First-principles data

RPBE//r2SCAN+rVV10 gives the removal of one surface atom as HfBr4(g) on bare HfO2(001) (monoclinic, rearranged, 8.5 HBr adsorbed per nm²) (1.05 nm² cell) (remark: not checked against measurements; a rebuilt layer, which a real surface needn't reach; an upper bound) a removal energy (at the easiest site found, with any ligands taken from the surface) of -0.31 eV.
HSE06//r2SCAN+rVV10 gives the removal of one surface atom as GeBr(g) on Br-adsorbed Ge(100) (θ = 4.7 Br/nm², clean starting surface: p(2×2), buckled dimers) (1.28 nm² cell) (remark: not checked against measurements; an upper bound; its electronic state is in doubt) a removal energy (at the easiest site found, with any ligands taken from the surface) of 3.97 eV.
r2SCAN+rVV10 gives the removal of one surface atom as MoO3(g) on monolayer MoS2, after adsorbing 2.9 O per nm² (1.40 nm² cell) (remark: not checked against measurements; an upper bound; its electronic state is in doubt; this coverage is unstable against its neighbours, or a lower structure was missed) a removal energy (at the easiest site found, with any ligands taken from the surface) of 5.25 eV.
r2SCAN+rVV10 gives the removal of one surface atom as CuCl(g) on copper (110) surface, bare before adsorption, with 2.8 × 10¹⁴ Cl atoms/cm² adsorbed (0.72 nm² cell) (remark: not checked against measurements; an upper bound) a removal energy (at the easiest site found, with any ligands taken from the surface) of 4.42 eV.
HSE06//r2SCAN+rVV10 gives the removal of one surface atom as InCl3(g) on initially bare bixbyite In2O3(111), after replacing 3.4 O per nm² by 2 Cl each (1.78 nm² cell) (remark: not checked against measurements; a rebuilt layer, which a real surface needn't reach; an upper bound) a removal energy (at the easiest site found, with any ligands taken from the surface) of 3.19 eV.
r2SCAN+rVV10 gives the removal of one surface atom as PtH3(g) on platinum (111) surface, bare before adsorption, with 30.0 × 10¹⁴ H atoms/cm² adsorbed (0.80 nm² cell) (remark: not checked against measurements; a rebuilt layer, which a real surface needn't reach; an upper bound) a removal energy (at the easiest site found, with any ligands taken from the surface) of 3.94 eV.
HSE06//r2SCAN+rVV10 predicts that the removal of one surface atom as GeCl4(g) on 2×1-reconstructed Si0.5Ge0.5(100) surface, one H per dimer atom, after 3.3 H per square nanometre are replaced by Cl (1.23 nm² cell) (remark: not checked against measurements; an upper bound; one random arrangement of the alloy) has a removal energy (at the easiest site found, with any ligands taken from the surface) of 7.61 eV.
rev-vdW-DF2//r2SCAN+rVV10 predicts that the removal of one surface atom as SiF4(g) on F-adsorbed Si(100) (θ = 6.8 F/nm², clean starting surface: p(2×2), buckled dimers) (1.18 nm² cell) (remark: not checked against measurements; an upper bound) has a removal energy (at the easiest site found, with any ligands taken from the surface) of 3.76 eV.
rev-vdW-DF2//r2SCAN+rVV10 predicts that the removal of one surface atom as H2O(g) on (10-10)-oriented wurtzite ZnO with H adsorbed on its bare surface to an areal density of 1.5 nm⁻² (1.34 nm² cell) (remark: not checked against measurements; an upper bound) has a removal energy (at the easiest site found, with any ligands taken from the surface) of 0.90 eV.
RPBE//r2SCAN+rVV10 predicts that the removal of one surface atom as TiBr(g) on initially bare TiN(100), after adsorbing 1.4 Br per nm² (0.71 nm² cell) (remark: not checked against measurements; an upper bound) has a removal energy (at the easiest site found, with any ligands taken from the surface) of 6.93 eV.
rev-vdW-DF2//r2SCAN+rVV10 gives the removal of one surface atom as H2O(g) on HCl-adsorbed a-Al2O3 (7.2 HCl/nm², initially bare surface) (1.11 nm² cell) (remark: not checked against measurements; a rebuilt layer, which a real surface needn't reach; an upper bound; one patch of a glass that a learned potential made) a removal energy (at the easiest site found, with any ligands taken from the surface) of 1.36 eV.
r2SCAN+rVV10 gives the removal of one surface atom as AlBr3(g) on initially clean NiAl(110) after adsorption of 17.3 Br atoms per nm² (0.92 nm² cell) (remark: not checked against measurements; a rebuilt layer, which a real surface needn't reach; an upper bound) a removal energy (at the easiest site found, with any ligands taken from the surface) of 0.40 eV.